DFT results

AuAgSn2, (10-10) film, about 7 Å thick by DFT-LDA -> cell length a 4.292 Å, lattice parameter b 5.486 Å, mean NN distance 2.734 Å, thickness excluding van der Waals radii 5.658 Å
Ni$_{2}$CoSi$_{6}$ (space group P$\bar{3}$m1, #164), Cu incorporated on the Ni sublattice (CuNi), with 12.5% copper by DFT (PBE) -> cell length a 3.837 Å, cell length c 9.357 Å, ⟨d$_{NN}$⟩ (dopant site, 8-fold coordination) 2.403 Å, relative change in volume per atom 1.084 %
PtCoSi$_{4}$ (space group P4/mmm, #123), Cu incorporated on the Co sublattice (CuCo), substituted fraction x = 1/4 by DFT (PBEsol) -> cell length a 3.878 Å, cell length c 5.721 Å, ⟨d$_{NN}$⟩ (dopant site, 8-fold coordination) 2.421 Å, relative change in volume per atom 1.940 %
TiZnGa2 (space group P4/mmm), Ag substituting for Zn, 1 in 8 by DFT (PBE) -> cell length a 3.987 Å, cell length c 3.882 Å, ⟨d$_{NN}$⟩ (dopant site, 12-fold coordination) 2.816 Å, relative change in volume per atom 0.981 %
NaSbSe$_{2}$ (space group R$\bar{3}$m, #166), P incorporated on the Se sublattice (PSe), substituted fraction x = 1/32 by r2SCAN meta-GGA (remark: doubtful: the cells may differ in a second way, such as a distortion that only some of them made, so their differences needn't come from the stated change) -> cell length a 4.116 Å, cell length c 21.14 Å, relative change in volume per atom -0.005 %
ZrHfSe$_{2}$Te$_{2}$ (space group P3m1, #156), La incorporated on the Hf sublattice (LaHf), substituted fraction x = 1/4 by PBE+D3(BJ) -> cell length a 3.887 Å, cell length c 12.55 Å, ⟨d$_{NN}$⟩ (dopant site, 6-fold coordination) 2.993 Å, relative change in volume per atom 3.563 %
C (space group Fd$\bar{3}$m, #227), N substitutional (NC), substituted fraction x = 1/54 by DFT (PBE) -> cell length a 3.578 Å, ⟨d$_{NN}$⟩ (dopant site, 4-fold coordination) 1.605 Å, relative change in volume per atom 0.379 %
TiMgB$_{4}$ (space group P6/mmm, #191), C incorporated on the B sublattice (CB), with 2.78% carbon by DFT-LDA -> cell length a 2.997 Å, cell length c 6.721 Å, ⟨d$_{NN}$⟩ (dopant site, 3-fold coordination) 1.669 Å, relative change in volume per atom -0.495 %